Q: What does HSE06 on r2SCAN geometries give for an In atom (bonded to 6 O; 3.30 Å from the defect) at an O vacancy holding one H (charge +1; as H on metal; the missing O was bonded to 4 In; nearest metals In at 2.3 Å, In at 2.4 Å, In at 2.5 Å, In at 2.5 Å and In at 3.0 Å) in a-In2O3 (remark: such values missed their lab check, which had only other elements; a learned potential made the glass)?
A: The quadrupole coupling C_Q of ¹¹⁵In is -331 MHz.

Task: estimate the r2SCAN result for an In atom (bonded to 5 O; 3.84 Å from the defect) at an O vacancy (charge +2; the missing O was bonded to 3 In; nearest metals In at 2.2 Å, In at 2.5 Å, In at 3.1 Å, Ga at 3.5 Å and In at 3.5 Å) in amorphous In-Ga-Zn oxide (In:Ga:Zn = 3:1:1) (remark: such values missed their lab check, which had only other elements; a learned potential made the glass).
Answer: quadrupole coupling C_Q of ¹¹⁵In -249 MHz and field-gradient asymmetry η 0.87

Task: estimate the LAK on r2SCAN geometries result for an In atom (bonded to 6 O at 2.11 to 2.51 Å) in indium zinc oxide (amorphous, 2 In per 1 Zn) (quenched, defect-free, sample ID 7) (remark: such values missed their lab check, which had only other elements; a learned potential made the glass; the sign means little, as η is near 1).
Answer: quadrupole coupling C_Q of ¹¹⁵In 148 MHz

Task: estimate the r2SCAN result for an In atom (neighbours O at 2.02, 2.28, 2.31, 2.35 and 2.55 Å; H at 1.72 Å; nearest metal In at 3.27 Å; 1.72 Å from the defect) at an O vacancy holding one H (charge -1; as H on metal; the missing O was bonded to 3 In and 1 Ga; nearest metals Ga at 1.7 Å, In at 1.9 Å, In at 2.4 Å, In at 2.5 Å and In at 3.6 Å) in indium gallium oxide (amorphous, 3 In per 1 Ga) (remark: such values missed their lab check, which had only other elements; a learned potential made the glass; it may ionize in a larger cell; metals trap two of the electrons, and in HSE06 such forms are almost never as stable as charge +1).
Answer: quadrupole coupling C_Q of ¹¹⁵In -600 MHz and field-gradient asymmetry η 0.25

Q: What does HSE06 on r2SCAN geometries give for an In atom (bonded to 6 O; 3.75 Å from the defect) at an O vacancy holding two H (charge +2; as one H on metal and a hydroxyl; the missing O was bonded to 2 In and 2 Ga; nearest metals Ga at 1.7 Å, In at 2.3 Å, In at 2.4 Å, Ga at 2.6 Å and In at 3.5 Å) in amorphous 3:2:1 indium-gallium-zinc oxide (remark: such values missed their lab check, which had only other elements; a learned potential made the glass; the sign means little, as η is near 1)?
A: The quadrupole coupling C_Q of ¹¹⁵In is 241 MHz.

Q: What does r2SCAN with semicore states give for an In atom (bonded to 5 O at 2.08 to 2.24 Å) in amorphous 10:1:1 indium-gallium-zinc oxide (quenched, defect-free, sample ID 5) (remark: such values missed their lab check, which had only other elements; a learned potential made the glass)?
A: The quadrupole coupling C_Q of ¹¹⁵In is 242 MHz.

Task: estimate the r2SCAN with semicore states result for an In atom (bonded to 6 O at 2.05 to 2.32 Å) in amorphous In-Ga oxide (In:Ga = 2:1) (defect-free, quenched sample 4) (remark: such values missed their lab check, which had only other elements; a learned potential made the glass).
Answer: quadrupole coupling C_Q of ¹¹⁵In -209 MHz

Q: What does r2SCAN give for an In atom (bonded to 6 O; 2.90 Å from the defect) at interstitial H (charge +1; as a hydroxyl; nearest metals Ga at 2.5 Å, Zn at 2.6 Å, Zn at 2.8 Å, In at 2.9 Å and In at 2.9 Å) in amorphous 2:3:1 indium-gallium-zinc oxide (remark: such values missed their lab check, which had only other elements; a learned potential made the glass)?
A: The quadrupole coupling C_Q of ¹¹⁵In is -121 MHz and the field-gradient asymmetry η is 0.66.

Task: estimate the r2SCAN result for an In atom (bonded to 5 O; to 6 O without the defect; 2.51 Å from the defect) at an O vacancy (charge +2; the missing O was bonded to 2 In and 2 Ga; nearest metals Ga at 2.0 Å, Ga at 2.1 Å, In at 2.4 Å, In at 2.5 Å and Ga at 3.2 Å) in indium gallium oxide (amorphous, 1 In per 1 Ga) (remark: such values missed their lab check, which had only other elements; a learned potential made the glass).
Answer: quadrupole coupling C_Q of ¹¹⁵In 152 MHz and field-gradient asymmetry η 0.34

Q: What does LAK on r2SCAN geometries give for an In atom (bonded to 6 O at 2.05 to 2.27 Å) in indium zinc oxide (amorphous, 1 In per 2 Zn) (quenched, defect-free, sample ID 6) (remark: such values missed their lab check, which had only other elements; a learned potential made the glass)?
A: The quadrupole coupling C_Q of ¹¹⁵In is 159 MHz.

Task: estimate the LAK on r2SCAN geometries result for an In atom (bonded to 6 O; 3.87 Å from the defect) at interstitial H (charge -1; as H on metal; nearest metals Zn at 1.6 Å, Zn at 1.8 Å, Zn at 3.0 Å, Zn at 3.6 Å and Ga at 3.7 Å) in amorphous 3:1:2 indium-gallium-zinc oxide (remark: such values missed their lab check, which had only other elements; a learned potential made the glass; usually not the lowest form at this charge; includes a lasting rearrangement of the glass).
Answer: quadrupole coupling C_Q of ¹¹⁵In 175 MHz

Task: estimate the r2SCAN with semicore states result for an In atom (bonded to 5 O at 2.04 to 2.52 Å) in amorphous InGaZnO4 (cooled at 3 K/ps) (defect-free, quenched sample 6) (remark: such values missed their lab check, which had only other elements; a learned potential made the glass).
Answer: quadrupole coupling C_Q of ¹¹⁵In -286 MHz

Task: estimate the LAK on r2SCAN geometries result for an In atom (bonded to 6 O; 2.63 Å from the defect) at interstitial H (charge -1; as a hydroxyl; nearest metals In at 2.6 Å, In at 2.6 Å, Ga at 2.7 Å, Ga at 2.8 Å and Ga at 3.0 Å) in amorphous 1:2:1 indium-gallium-zinc oxide (remark: such values missed their lab check, which had only other elements; a learned potential made the glass; metals trap two of the electrons, and in HSE06 such forms are almost never as stable as charge +1; includes a lasting rearrangement of the glass).
Answer: quadrupole coupling C_Q of ¹¹⁵In -161 MHz

Q: What does r2SCAN give for an In atom (bonded to 4 O; 3.57 Å from the defect) at an O vacancy holding one H (charge +1; as H on metal; the missing O was bonded to 1 In, 1 Ga and 1 Zn; nearest metals Ga at 1.9 Å, Zn at 2.2 Å, Zn at 2.7 Å, In at 3.0 Å and Ga at 3.7 Å) in amorphous In-Ga-Zn oxide (In:Ga:Zn = 2:1:2) (remark: such values missed their lab check, which had only other elements; a learned potential made the glass)?
A: The quadrupole coupling C_Q of ¹¹⁵In is -201 MHz and the field-gradient asymmetry η is 0.89.

Task: estimate the r2SCAN with semicore states result for an In atom (bonded to 6 O at 2.14 to 2.25 Å) in amorphous In-Ga-Zn oxide (In:Ga:Zn = 4:1:1) (defect-free, quenched sample 5) (remark: such values missed their lab check, which had only other elements; a learned potential made the glass).
Answer: quadrupole coupling C_Q of ¹¹⁵In 172 MHz

Q: What does HSE06 on r2SCAN geometries give for an In atom (bonded to 5 O; to 6 O without the defect; 3.39 Å from the defect) at interstitial H (charge +1; as a hydroxyl; nearest metals In at 2.6 Å, Zn at 2.7 Å, In at 2.8 Å, In at 2.8 Å and Ga at 2.9 Å) in amorphous In-Ga-Zn oxide (In:Ga:Zn = 5:1:6) (remark: such values missed their lab check, which had only other elements; a learned potential made the glass)?
A: The quadrupole coupling C_Q of ¹¹⁵In is 226 MHz.

Q: What does r2SCAN with semicore states give for an In atom (bonded to 5 O at 2.06 to 2.22 Å) in amorphous In-Ga-Zn oxide (In:Ga:Zn = 5:1:3) (defect-free, quenched sample 6) (remark: such values missed their lab check, which had only other elements; a learned potential made the glass)?
A: The quadrupole coupling C_Q of ¹¹⁵In is -187 MHz.

Q: What does r2SCAN with semicore states give for an In atom (bonded to 5 O at 2.05 to 2.28 Å) in indium gallium oxide (amorphous, 1 In per 2 Ga) (quenched, defect-free, sample ID 3) (remark: such values missed their lab check, which had only other elements; a learned potential made the glass)?
A: The quadrupole coupling C_Q of ¹¹⁵In is -305 MHz.

Task: estimate the HSE06 on r2SCAN geometries result for an In atom (bonded to 5 O; 3.90 Å from the defect) at an O vacancy holding one H (charge +1; as H on metal; the missing O was bonded to 1 In and 3 Zn; nearest metals Zn at 2.0 Å, Zn at 2.2 Å, In at 2.6 Å, Zn at 2.7 Å and Zn at 3.2 Å) in indium zinc oxide (amorphous, 1 In per 5 Zn) (remark: such values missed their lab check, which had only other elements; a learned potential made the glass).
Answer: quadrupole coupling C_Q of ¹¹⁵In -163 MHz

Q: What does HSE06 on r2SCAN geometries give for an In atom (bonded to 6 O; 3.65 Å from the defect) at an O vacancy holding two H (charge +2; as one H on metal and a hydroxyl; the missing O was bonded to 2 In and 2 Zn; nearest metals Zn at 1.9 Å, In at 2.1 Å, Zn at 2.6 Å, In at 3.0 Å and In at 3.6 Å) in amorphous In-Zn oxide (In:Zn = 1:1) (remark: such values missed their lab check, which had only other elements; a learned potential made the glass; the sign means little, as η is near 1)?
A: The quadrupole coupling C_Q of ¹¹⁵In is 140 MHz.

Task: estimate the r2SCAN result for an In atom (bonded to 5 O; 3.78 Å from the defect) at an O vacancy with one H 3.4 Å away (charge -1; as H on metal; the missing O was bonded to 1 In, 1 Ga and 2 Zn; the metals nearest to the vacant site are In at 1.4 Å, In at 2.1 Å, In at 2.1 Å, Zn at 3.0 Å and Ga at 3.4 Å) in amorphous In-Ga-Zn oxide (In:Ga:Zn = 4:2:3) (remark: such values missed their lab check, which had only other elements; a learned potential made the glass; metals trap two of the electrons, and in HSE06 such forms are almost never as stable as charge +1).
Answer: quadrupole coupling C_Q of ¹¹⁵In -185 MHz and field-gradient asymmetry η 0.64